Computed values

r²SCAN+rVV10 predicts that a cluster of 6 gold atoms on a bare (10-10)-oriented wurtzite ZnO substrate (lowest flat-lying form) has a minimum intra-cluster Au-Au bond length of 2.53 angstrom, a nearest-neighbor distance to a surface O atom of 2.14 angstrom, a Q_Bader of the cluster of -0.11 e, a ms of the cluster (Hirshfeld, net) of 0.0 Bohr magnetons and an adhesion energy of the cluster to the support, without cluster relaxation energy (positive = attractive) of 6.95 eV.